Simulation summary

Within r2SCAN, AlGa₄RhY [P4/mmm, tetragonal] is found to have a reflectance trough wavelength of 440 nm and a reflectance at the dip of 49 %.